Computed values

TiO2:Sc (anatase, 3 Sc_Ti and 1 Sc_int in 16 formula units), relaxed to zero stress, lowest-energy configuration sampled, SG P1, axes as in ideal anatase, a ≤ b by PBEsol (remark: not checked against measurements; includes local shifts around the defects) → site-averaged Ti polar displacement δa 0.010 Å, average Ti polar off-centering along b 0.017 Å, average Ti polar off-centering along c 0.004 Å